r2SCAN meta-GGA run on Ba₃SnRuO₇ (Cmcm) finished: magnetization M = 0.00 μ_B/atom
r2SCAN meta-GGA run on Cu4S3Br (Pmn21) finished: heat of formation = -0.31 eV atom⁻¹
AFQMC on cohesion (against r2SCAN) run on Al₂CS (I4̄2d) finished: AFQMC correction to the cohesive energy = 0.02 eV atom⁻¹
r2SCAN meta-GGA run on NbFeB (P6̄2m) finished: shear modulus = 169 GPa, Young's modulus = 410 GPa
G0W0@r2SCAN run on MgGaF5 (C2/c) finished: calculated direct–fundamental quasiparticle gap difference (G₀W₀, electron–hole interaction neglected) = 0.00 eV
r2SCAN meta-GGA run on Mg₂CoH₅ (dimagnesium cobalt pentahydride) (I4mm) finished: volume = 8.0 Å3/atom
r2SCAN meta-GGA run on Ba₃AlSb₃ (Cmce) finished: calculated density = 4.87 g/cc, E_hull (compound itself excluded from the hull) = -38 meV atom⁻¹, cohesive energy of the solid = 3.62 eV atom⁻¹ [lab value: density 4.998 g/cm³ (orthorhombic, calculated from the unit cell, X-ray diffraction)]
r2SCAN meta-GGA run on AgSc₅S₈ (F4̄3m) finished: magnetization M = 0.00 μ_B/atom
r2SCAN meta-GGA run on Ba₄GdCu₃O₉ (Pm3̄n), (1 1 1) facet finished: surface energy per unit area = 1.15 J/m2
r2SCAN+DMFT at 600 K with a fixed double counting, paramagnetic run on CuAl2-type iron distannide finished: gap in the paramagnetic DMFT spectral function = 0.0 eV, largest unscreened (instantaneous) local moment along one axis within DMFT = 2.16 μB, DMFT local moment m_loc on long timescales = 1.46 μB
HSE06 hybrid DFT run on LiYRuH6 (F-43m) finished: calculated Eg = 4.05 eV
HSE06 hybrid DFT run on Sr₃Ga₄O₉ (P1̄) finished: calculated smallest direct gap = 4.70 eV
r2SCAN meta-GGA run on Hf₅CuBi₃ (P6₃/mcm) finished: calculated density = 13.79 g/cc, E_hull (compound itself excluded from the hull) = 16 meV atom⁻¹, cohesive energy of the solid = 4.98 eV atom⁻¹, N(EF) = 0.43 per eV per atom
r2SCAN meta-GGA run on Gd₂CoOs₃Ge₄ (P4̄m2) finished: heat of formation = -0.44 eV atom⁻¹
AFQMC on cohesion (with the RPA's size correction) run on trigonal diyttrium dioxide sulfide finished: E_coh (AFQMC) = 6.998 eV atom⁻¹, correlation fraction of the cohesive energy (E_coh^corr/E_coh) = 28 %
r2SCAN meta-GGA run on Na8As2Te (R-3m) finished: incompressibility = 23 GPa